## Ba$_{3}$SeTe$_{2}$ (P$\bar{3}$m1)
evGW0@PBEsol results
theoretical band gap E$_{g}$: 2.63 eV

## (11$\bar{2}$0)-oriented Ir$_{2}$RhCo$_{3}$ surface (P3m1), 6.6 Å film
DFT-HSE06 results
theoretical band gap E$_{g}$: 0.00 eV

## ZnPSeS$_{2}$ (C2/m), freestanding sheet, 2 layers
HSE06+D3 results
theoretical band gap E$_{g}$: 2.97 eV

## (11$\bar{2}$0)-oriented KCd$_{2}$Zn$_{2}$As$_{3}$ surface (R$\bar{3}$m), 10.5 Å film
HSE12 results
theoretical band gap E$_{g}$: 1.08 eV

## (110)-oriented Y$_{2}$PdGe surface (P2$_{1}$/m), 10.0 Å film
HSEsol results
theoretical band gap E$_{g}$: 0.00 eV

## AlB$_{2}$ (aluminum diboride) (P6/mmm), (10$\bar{1}$1) slab, 18.3 Å film
DFT-HSE06 results
theoretical band gap E$_{g}$: 0.00 eV

## Pd4In3Al (P4/mmm), (110) surface, 11.1 Å film
DFT-HSE06 results
theoretical band gap E$_{g}$: 0.00 eV

## (100)-oriented ordered ZnSn$_{0.5}$Ge$_{0.5}$As$_{2}$ surface (I$\bar{4}$), 14.4 Å film
DFT-r2SCAN results
theoretical band gap E$_{g}$: 0.58 eV

## RhPt$_{8}$Pd$_{2}$ (C2/m)
r²SCAN+SOC results
theoretical band gap E$_{g}$: 0.00 eV

## (11$\bar{2}$0)-oriented CaCu$_{2}$Si surface (R$\bar{3}$m), 6.1 Å film
DFT-HSE06 results
theoretical band gap E$_{g}$: 0.00 eV

## ordered Ca$_{3}$Sn$_{0.5}$Si$_{0.5}$O (P4/mmm)
PBE0 results
theoretical band gap E$_{g}$: 1.00 eV

## BeCd2O3 (Cmc21)
HSE12 results
theoretical band gap E$_{g}$: 2.64 eV